First-principles data

crystal; symmetry; functional; result; measured
MnSiN2 (manganese silicon nitride); I-42d; DFT-r2SCAN; "theoretical density 4.25 g cm⁻³; energy above the convex hull of competing phases 149 meV per atom; cohesive energy of the solid 5.27 eV atom⁻¹"; MnSiN2 (β-NaFeO2 type, Pna21): density = 4.22 g/cm³ (directly measured, not X-ray)
CsNa2Bi; Fm-3m; r²SCAN+rVV10; "theoretical density 4.82 g cm⁻³; energy above the convex hull of competing phases 30 meV per atom; cohesive energy of the solid 1.88 eV atom⁻¹"; -
Cs2TlScF6; P21/c; DFT-r2SCAN; "theoretical density 5.09 g cm⁻³; energy above the convex hull of competing phases -5 meV per atom; cohesive energy of the solid 4.62 eV atom⁻¹"; -
HgCl2; Pnma; rev-vdW-DF2; "theoretical density 5.47 g cm⁻³; energy above the convex hull of competing phases -84 meV per atom"; density = 5.44 g/cm³ (orthorhombic, 298 K)
Tl2Mg2Pt3Se6; R-3m; r²SCAN+rVV10; "theoretical density 8.37 g cm⁻³; energy above the convex hull of competing phases -4 meV per atom; cohesive energy of the solid 4.08 eV atom⁻¹"; -
TlLaCu2O4; P4/mmm; r²SCAN+rVV10; "theoretical density 7.78 g cm⁻³; cohesive energy of the solid 4.91 eV atom⁻¹"; -
Cs3SbS4 (cesium thioantimonate(V)); Pnma; r²SCAN+rVV10; "theoretical density 3.77 g cm⁻³; energy above the convex hull of competing phases -70 meV per atom; cohesive energy of the solid 3.31 eV atom⁻¹"; -
C14 YMg2; -; DFT-r2SCAN; "theoretical density 2.92 g cm⁻³; energy above the convex hull of competing phases -6 meV per atom; cohesive energy of the solid 2.62 eV atom⁻¹; density of states at the Fermi level 0.90 per eV per atom"; -
LiCa2Pt3; R-3m; rev-vdW-DF2; "theoretical density 10.27 g cm⁻³; energy above the convex hull of competing phases -50 meV per atom; density of states at the Fermi level 0.48 per eV per atom"; -
MnSc2VO6; R3; DFT-r2SCAN; "theoretical density 4.40 g cm⁻³; energy above the convex hull of competing phases 42 meV per atom; cohesive energy of the solid 6.39 eV atom⁻¹"; -
CrO2 (chromium(IV) oxide); I4/m; DFT-PBE; "theoretical density 3.94 g cm⁻³; energy above the convex hull of competing phases 51 meV per atom; cohesive energy of the solid 5.31 eV atom⁻¹; density of states at the Fermi level 0.33 per eV per atom"; CrO2 (P42/mnm): density = 4.8 g/cm³ (powder), cohesive energy = 5.16 eV per atom
SrNiF6; R-3; r²SCAN+U; "theoretical density 4.03 g cm⁻³; energy above the convex hull of competing phases 35 meV per atom"; -
VCo3Si6; P-4c2; DFT-r2SCAN; "theoretical density 5.35 g cm⁻³; cohesive energy of the solid 4.94 eV atom⁻¹"; -
MnSn2Te2I2; R-3m; r²SCAN+rVV10; "theoretical density 5.75 g cm⁻³; cohesive energy of the solid 3.04 eV atom⁻¹"; -
Sc2Ti2B5C; P3m1; DFT-r2SCAN; "theoretical density 4.04 g cm⁻³; energy above the convex hull of competing phases 30 meV per atom; cohesive energy of the solid 6.53 eV atom⁻¹; density of states at the Fermi level 0.33 per eV per atom"; -
alpha-MnTe; P63/mmc; DFT-r2SCAN; "theoretical density 6.19 g cm⁻³; cohesive energy of the solid 3.31 eV atom⁻¹"; density = 6 g/cm³ (hexagonal, 298 K), cohesive energy = 3.03 eV per atom (heats of formation)
BaCrO2; Cmcm; r²SCAN+U+rVV10; "theoretical density 5.51 g cm⁻³; energy above the convex hull of competing phases 81 meV per atom"; -
USi (uranium monosilicide); Pnma; DFT-r2SCAN; "theoretical density 11.75 g cm⁻³; cohesive energy of the solid 5.43 eV atom⁻¹; density of states at the Fermi level 1.07 per eV per atom"; density = 10.4 g/cm³ (ζ, orthorhombic)
Na2TcI6; P-31m; r²SCAN+rVV10; "theoretical density 4.75 g cm⁻³; energy above the convex hull of competing phases 84 meV per atom; cohesive energy of the solid 2.65 eV atom⁻¹"; -
MgFeF6; Cmmm; r²SCAN+U; theoretical density 3.28 g cm⁻³; -
NbSiS2Br6; P-1; r²SCAN+D4; theoretical density 3.54 g cm⁻³; -
K2CuMnF6; Cmc21; r²SCAN+U; theoretical density 3.72 g cm⁻³; -
HfNi3Al2; P63/mmc; DFT-r2SCAN; "theoretical density 8.45 g cm⁻³; cohesive energy of the solid 5.23 eV atom⁻¹; density of states at the Fermi level 0.55 per eV per atom"; -
CeIr2AlSi; P4/nmm; DFT-PBE; "theoretical density 10.85 g cm⁻³; energy above the convex hull of competing phases -25 meV per atom; cohesive energy of the solid 6.40 eV atom⁻¹; density of states at the Fermi level 1.20 per eV per atom"; -
SrRh3Sn2; P6/mmm; DFT-r2SCAN; "theoretical density 8.61 g cm⁻³; cohesive energy of the solid 4.71 eV atom⁻¹; density of states at the Fermi level 0.331 per eV per atom"; -
Th2Sb; I4/mmm; DFT-r2SCAN; "theoretical density 10.55 g cm⁻³; energy above the convex hull of competing phases -8 meV per atom; cohesive energy of the solid 5.55 eV atom⁻¹; density of states at the Fermi level 0.72 per eV per atom"; -
Tl2Cu3InTe4; P42/mcm; DFT-PBEsol; "theoretical density 7.99 g cm⁻³; density of states at the Fermi level 0.20 per eV per atom"; -
SrCuOCl2; C2/c; DFT-r2SCAN; "theoretical density 3.25 g cm⁻³; cohesive energy of the solid 4.00 eV atom⁻¹"; -
Li3Tc3Ir4Pd2; P-6m2; DFT-r2SCAN; "theoretical density 12.90 g cm⁻³; density of states at the Fermi level 0.61 per eV per atom"; -
Ca7N10; C2/m; DFT-r2SCAN; "theoretical density 2.92 g cm⁻³; energy above the convex hull of competing phases 37 meV per atom; cohesive energy of the solid 4.37 eV atom⁻¹; density of states at the Fermi level 0.30 per eV per atom"; -
Sc2OsGa; P4/mmm; DFT-r2SCAN; "theoretical density 8.27 g cm⁻³; cohesive energy of the solid 5.40 eV atom⁻¹; density of states at the Fermi level 0.33 per eV per atom"; -
lithium niobate-type magnesium titanium trioxide; -; DFT-r2SCAN; "theoretical density 3.92 g cm⁻³; energy above the convex hull of competing phases 21 meV per atom; cohesive energy of the solid 6.20 eV atom⁻¹"; MgTiO3 (R-3): density = 3.85 g/cm³